Calculated properties

Formula & Symmetry & Functional & ΔE_f [eV per atom] \\
\hline
CaLaNi10 & P-4m2 & r2SCAN & 0.0 \\
Ru3Ni2La & P6/mmm & PBEsol & 0.0 \\